- Ta₂IrAl₃ in P6₃/mmc: HSE06 hybrid DFT density of states within about 0.4 eV of the Fermi energy 0.386 states/eV per atom
- Li₂ReO₃ in R3̄c: DFT (PBEsol) (remark: not the ground state) density of states within about 0.4 eV of the Fermi energy 0.465 states/eV per atom, spin polarization near E_F -0.06 %
- Mn₅Fe₂Ni₇ in P4/mmm: r2SCAN meta-GGA density of states within about 0.4 eV of the Fermi energy 0.685 states/eV per atom, spin polarization near E_F -56.15 %, max. atomic spin moment m_s 3.874 μB
- HfZr₂TaSe₈ in P2/m: r2SCAN+rVV10 density of states within about 0.4 eV of the Fermi energy 0.281 states/eV per atom